Computed values

At the r2SCAN with spin–orbit coupling level, valence-band holes in LaAuSn in P63mc, no. 186 (remark: The undoped crystal's own electrons and holes change the coefficient by 10 μV/K or more up to 10²⁰ per cm³ at 300 K, up to 10²⁰ at 600 K and up to 10²⁰ at 900 K, and the second set's often at heavier doping and lower temperature too. Those values, of which some even have their sign reversed, hang on the overlap, and on giving electrons and holes the same relaxation time. r2SCAN can close a real gap) shows a S (300 K, doping 1e+18 cm⁻³) of -22 μV/K, a S (300 K, doping 1e+19 cm⁻³) of -20 μV/K, a S (300 K, doping 1e+20 cm⁻³) of 9 μV/K and a S (300 K, doping 1e+21 cm⁻³) of 24 μV/K.
According to r2SCAN with spin–orbit coupling, holes in CaTaO2N in Pmc21 has a S (300 K, doping 1e+18 cm⁻³) of 661 μV/K, a S (300 K, doping 1e+19 cm⁻³) of 463 μV/K, a S (300 K, doping 1e+20 cm⁻³) of 264 μV/K and a S (300 K, doping 1e+21 cm⁻³) of 64 μV/K.
At the r2SCAN with spin–orbit coupling level, valence-band holes in BiMgO3 in P21/c, no. 14 shows a S (300 K, doping 1e+18 cm⁻³) of 674 μV/K, a S (300 K, doping 1e+19 cm⁻³) of 476 μV/K, a S (300 K, doping 1e+20 cm⁻³) of 279 μV/K and a S (300 K, doping 1e+21 cm⁻³) of 100 μV/K.
According to r2SCAN with spin–orbit coupling, electrons in CdZn3S4 in P-43m has a S (300 K, doping 1e+18 cm⁻³) of -281 μV/K, a S (300 K, doping 1e+19 cm⁻³) of -112 μV/K and a S (300 K, doping 1e+20 cm⁻³) of -30 μV/K.
At the HSE06 with spin–orbit coupling level, valence-band holes in TiSn2O6 in P42/mnm, no. 136 shows a S (300 K, doping 1e+18 cm⁻³) of 548 μV/K, a S (300 K, doping 1e+19 cm⁻³) of 351 μV/K, a S (300 K, doping 1e+20 cm⁻³) of 166 μV/K and a S (300 K, doping 1e+21 cm⁻³) of 40 μV/K.
At the HSE06 with spin–orbit coupling level, conduction electrons in AuAsSe in Pca21, no. 29 shows a S (300 K, doping 1e+18 cm⁻³) of -416 μV/K, a S (300 K, doping 1e+19 cm⁻³) of -225 μV/K, a S (300 K, doping 1e+20 cm⁻³) of -71 μV/K and a S (300 K, doping 1e+21 cm⁻³) of -23 μV/K.
According to r2SCAN with spin–orbit coupling, holes in SrZn(OH)4·H2O in P-1 (remark: The holes are so heavy that they may hop rather than move in bands, which the calculation assumes) has a S (300 K, doping 1e+18 cm⁻³) of 773 μV/K, a S (300 K, doping 1e+19 cm⁻³) of 575 μV/K, a S (300 K, doping 1e+20 cm⁻³) of 377 μV/K and a S (300 K, doping 1e+21 cm⁻³) of 182 μV/K.
At the HSE06 with spin–orbit coupling level, valence-band holes in Cu2AlBSe4 in I-4, no. 82 shows a S (300 K, doping 1e+18 cm⁻³) of 471 μV/K, a S (300 K, doping 1e+19 cm⁻³) of 282 μV/K, a S (300 K, doping 1e+20 cm⁻³) of 140 μV/K and a S (300 K, doping 1e+21 cm⁻³) of 63 μV/K.